compound & symmetry & case & functional & remark & result & expt. \\
\hline
D019 GdAl$_3$ & - & (10$\bar{1}$2) surface & r²SCAN & - & vacuum work function 3.6 eV & - \\
Ga6SnTe10 & C2 & - & r2SCAN+rVV10 & - & heat of formation -0.4 eV/atom & - \\
CaCdSi2As4 & I-4 & - & HSE06 & - & calculated band gap 0.8 eV & - \\
tetragonal Ho$_2$Ge$_2$O$_7$ & - & - & HSE06 & 4f levels left out & calculated band gap 5.8 eV & - \\
trigonal In$_2$Te & P$\bar{3}$m1 & Se$_{\mathrm{i}}$ & r2SCAN+rVV10 & with the framework broken & binding energy of a single interstitial Se atom -0.17 eV & - \\
cubic ordered Mg$_{0.75}$Hg$_{0.25}$S & P$\bar{4}$3m & - & PBE0 & - & calculated direct gap E$_g$^dir 3.67 eV; theoretical density 3.56 g/cc; energy above the lowest-energy combination of other phases 18 meV atom⁻¹ & - \\
cubic Th$_3$Pt$_3$Sb$_4$ & I$\bar{4}$3d & - & r²SCAN & - & total magnetic moment per atom 0.0 Bohr magnetons per atom & - \\
rhombohedral La$_3$SnO$_6$ & R$\bar{3}$ & (11$\bar{2}$0) surface & r²SCAN & - & surface energy 0.7 J m⁻² & - \\
Lu4Hf3O12 & P-1 & (10-2) surface & r²SCAN & - & surface energy 1.2 J m⁻² & - \\
LaRhO3 & Pnma & - & r²SCAN & - & theoretical density 7.68 g/cc; cohesive energy E$_c$ 5.96 eV/atom & density 7.866 g/cm³ (perovskite, from unit-cell volume) \\
Fe13Ge3 & Pm-3m & (100) surface & r²SCAN & - & surface energy 1.9 J m⁻² & - \\
monoclinic CuMg$_2$Nb$_2$O$_8$ & C2/c & - & r²SCAN & - & bulk modulus B$_0$ 141 GPa & - \\
V3MoO4(PO4)4 & P2 & - & r2SCAN+rVV10 & - & theoretical density 3.71 g/cc; energy above the lowest-energy combination of other phases 2 meV atom⁻¹; cohesive energy E$_c$ 5.71 eV/atom & - \\
beta-Li$_2$TiO$_3$ & C2/c & - & HSE06 & - & calculated band gap 4.8 eV & - \\
trigonal LaZrSbO$_6$ & P312 & (11$\bar{2}$2) surface & band alignment in G0W0 (on r2SCAN's bands) & about 0.5 eV more on a face of like energy & G₀W₀ ionization energy (IE) of the lowest-energy facet 8.15 eV; depth of the G0W0 quasiparticle conduction band edge below the vacuum level 2.38 eV & - \\
tetragonal Zr$_3$Cu$_4$Ge$_6$ & I4/mmm & - & r2SCAN+rVV10 & - & heat of formation -0.5 eV/atom & - \\
triclinic Ag$_4$Hg$_3$Sn$_2$Se$_9$ & P1 & (10$\bar{1}$) surface & r2SCAN+rVV10 & - & surface energy 0.3 J m⁻² & - \\
monoclinic CoNiSi$_2$ & P2$_1$/m & (001) surface, ISPIN = 1 & r²SCAN & - & vacuum work function 4.6 eV & - \\
hexagonal Ni$_2$SbSe$_2$ & P6$_3$/mmc & - & r2SCAN+rVV10 & - & atomic volume 18 Å³ per atom & - \\
cubic Al$_3$Si & Pm$\bar{3}$m & (111) surface & r²SCAN & - & meta-GGA (r2SCAN) adsorption energy for *F -1.473 eV & - \\
monoclinic Cd$_3$In$_2$Te$_6$ & C2 & - & r2SCAN+rVV10 & - & modulus of rigidity 14 GPa; elastic modulus (E) 36 GPa & - \\
Ge & - & - & HSE06 & - & total magnetic moment per atom 0.0 Bohr magnetons per atom & - \\
orthorhombic Cr$_3$Au$_5$ & Cmmm & - & r2SCAN+rVV10 & - & bulk modulus B$_0$ 142 GPa & - \\
CaPtGe & Pnma & (210) surface & PBEsol & - & vacuum work function 3.5 eV & - \\
orthorhombic UTi$_3$Tc$_4$ & Pmmm & (102) surface & r²SCAN & - & surface energy 2.4 J m⁻² & - \\
MgRh2S4 & Fd-3m & - & r²SCAN & - & heat of formation -0.9 eV/atom & - \\
NbGaGe & Fdd2 & (100) surface & r2SCAN+rVV10 & - & vacuum work function 3.9 eV & - \\
monoclinic MnZr$_{24}$W$_7$N$_{48}$ & Cm & - & r²SCAN & - & atomic volume 12 Å³ per atom & - \\
trigonal Sc$_3$Sb$_2$S & P$\bar{3}$m1 & - & r2SCAN+rVV10 & - & surface energy of the most stable facet and termination 0.69 J m⁻²; electron work function for the energetically most favorable surface orientation and termination 3.73 eV & - \\
orthorhombic La(CN$_2$)F & Cmcm & - & r²SCAN & - & heat of formation -1.9 eV/atom & - \\
tetragonal Li$_2$FeScO$_4$ & I$\bar{4}$m2 & - & r2SCAN+U, quasi-harmonic to first order & - & orientation-averaged CLTE at 300 K calculated with r²SCAN+U 15.9 10⁻⁶/K; r2SCAN+U Grüneisen parameter γ at 300 K 1.66; r2SCAN+U thermal pressure coefficient at 300 K 5.56 MPa/K; thermal expansion coefficient along the a axis at 300 K (r2SCAN+U) 6.0 10⁻⁶/K; b-axis thermal expansion coefficient at 300 K (r2SCAN+U) 6.0 10⁻⁶/K; r2SCAN+U CTE along c at 300 K 35.6 10⁻⁶/K & - \\
CaPbSe2 & R-3m & - & r2SCAN+rVV10 & - & modulus of rigidity 32 GPa; elastic modulus (E) 80 GPa & - \\